trigonal Ba3NiSb2O9 (P-3m1), 121Sb Mössbauer parameters by DFT (r2SCAN) → Sb isomer shift relative to InSb 7.66 mm/s, signed quadrupole coupling constant (QCC) of Sb -2.01 mm/s, principal EFG component Vzz at the Sb site 4.59 ×10²¹ V/m², Sb-site field-gradient asymmetry parameter 0.06
monoclinic MnSbSe2I (C2/m), 121Sb Mössbauer parameters by r²SCAN+rVV10 → Sb isomer shift relative to InSb -5.96 mm/s, signed quadrupole coupling constant (QCC) of Sb 8.19 mm/s, principal EFG component Vzz at the Sb site -18.7 ×10²¹ V/m², Sb-site field-gradient asymmetry parameter 0.04